r2SCAN gives ZnInAlTe4 (zinc indium aluminum telluride) (space group I-4, No. 82) an ordinary index of refraction no (E ⊥ c) of 2.833 and a refractive index for light polarized along the c axis of 2.834.